RPA@r2SCAN run on chromium boride Cr3B4 (space group Immm) finished: heat of formation = -0.43 eV atom⁻¹; vs expt.: formation enthalpy -281.2 kJ/mol (orthorhombic, 298 K)
RPA@r2SCAN run on lithium niobium ruthenium silicide LiNbRuSi (space group F-43m) (remark: doubtful: it includes the strain energy of another functional's geometry) finished: heat of formation = -0.51 eV atom⁻¹
PBEsol run on Fe6IrPtAl8 (space group I4/mmm) finished: heat of formation = -0.54 eV atom⁻¹
PET-OMat-S (machine-learned potential) run on gadolinium palladium aluminum silicide Gd2PdAl4Si2 (space group I4/mmm) finished: heat of formation = -0.65 eV atom⁻¹
r2SCAN run on nickel telluride Ni5Te8 (space group C2/m) (remark: doubtful: it includes the strain energy of another functional's geometry) finished: heat of formation = -0.21 eV atom⁻¹
PET-OMat-S (machine-learned potential) run on NbCr6Ge6 (space group P6/mmm) finished: heat of formation = -0.09 eV atom⁻¹
LDA run on Ge6Se5Te (space group C2/m) (remark: doubtful: it includes the strain energy of another functional's geometry) finished: heat of formation = -0.17 eV atom⁻¹
PET-MAD-S 1.6 (machine-learned potential) run on In2SiSTe2 (space group P3m1) finished: heat of formation = -0.21 eV atom⁻¹
PBEsol run on sodium lithium tungsten fluoride NaLi2WF6 (space group R-3) (remark: doubtful: a missing or small moment may come from starting with too little spin, or none) finished: heat of formation = -2.35 eV atom⁻¹
PET-OMAD-S (machine-learned potential) run on zinc lanthanum silicide Zn2LaSi2 (space group P4/mmm) finished: heat of formation = -0.42 eV atom⁻¹
HSE06 run on Au8Ge (space group I4/mmm) finished: heat of formation = 0.05 eV atom⁻¹
PET-OMat-S (machine-learned potential) run on Hf-Ti-Zn compound HfTi2Zn3 (space group P4/mmm) finished: heat of formation = -0.20 eV atom⁻¹
r2SCAN+D3(BJ) run on Nb2GeSe2 (space group R-3m) finished: heat of formation = -0.62 eV atom⁻¹
r2SCAN+D4 run on Ga3AlPSb3 (space group R3m) (remark: doubtful: it includes the strain energy of another functional's geometry) finished: heat of formation = -0.24 eV atom⁻¹
PBEsol run on In4Sn4SbAs3 (space group P-43m) finished: heat of formation = 0.18 eV atom⁻¹
PET-OMAD-S (machine-learned potential) run on SnC9Si2 (space group P-4m2) finished: heat of formation = 0.68 eV atom⁻¹
WC run on SrLa4Mg (space group P4/mmm) finished: heat of formation = 0.01 eV atom⁻¹
PBEsol run on ZrTeS4 (space group P2/m) (remark: doubtful: it includes the strain energy of another functional's geometry) finished: heat of formation = -0.77 eV atom⁻¹
LDA run on Ni-Au-Co-In compound NiAuCo3In (space group P-6m2) (remark: doubtful: it includes the strain energy of another functional's geometry) finished: heat of formation = 0.28 eV atom⁻¹
PET-MAD-S 1.6+D3(BJ) (machine-learned potential) run on Mg2Cd3Se3Te2 (space group R3m) finished: heat of formation = -0.90 eV atom⁻¹
r2SCAN run on hafnium cobalt nickel silicide Hf3CoNi2Si3 (space group P3m1) finished: heat of formation = -0.46 eV atom⁻¹
PBEsol run on Nb-Mn-Co compound Nb2Mn3Co (space group R-3m) finished: heat of formation = -0.23 eV atom⁻¹
PBEsol run on PbZnSe2 (space group P4/mmm) finished: heat of formation = -0.32 eV atom⁻¹
PBEsol run on cadmium mercury zinc sulfide Cd3Hg2Zn3S8 (space group P3m1) finished: heat of formation = -0.55 eV atom⁻¹